Simulation summary

r2SCAN meta-GGA gives V2Cr2GaAl (space group P3m1) a formation energy from the elements of -0.19 eV atom⁻¹.
HSE06 hybrid DFT predicts that Ni6Co2Mn6MoO24 (space group P-3) has a formation energy from the elements of -1.58 eV atom⁻¹.
r2SCAN+rVV10 predicts that Ta2Bi2O (space group P1) has a formation energy from the elements of -0.79 eV atom⁻¹.
r2SCAN meta-GGA predicts that Mo3Al4B2 (space group C2/m) has a formation energy from the elements of -0.25 eV atom⁻¹.
r2SCAN+rVV10 gives LaGeP2 (space group P-1) a formation energy from the elements of -0.85 eV atom⁻¹.
r2SCAN+rVV10 predicts that AgGeSb2 (space group Pm) has a formation energy from the elements of 0.06 eV atom⁻¹.
r2SCAN meta-GGA gives CuWO3 (space group P-4) a formation energy from the elements of -1.78 eV atom⁻¹.
r2SCAN meta-GGA gives Al2WO5 (space group P-1) a formation energy from the elements of -2.77 eV atom⁻¹.
r2SCAN meta-GGA predicts that AuInGa2O6 (space group P2/m) has a formation energy from the elements of -1.47 eV atom⁻¹.
r2SCAN+rVV10 gives Zn2SnSiN4 (space group P2_1) a formation energy from the elements of -0.55 eV atom⁻¹.
r2SCAN meta-GGA gives La3Hf4N3 (space group P2_1/m) a formation energy from the elements of -1.13 eV atom⁻¹.
rev-vdW-DF2 gives iron ditelluride (space group P-3m1) a formation energy from the elements of -0.08 eV atom⁻¹. Measurements on FeTe2 (Pnnm) find a formation enthalpy of -17.2 kcal/mol (298 K).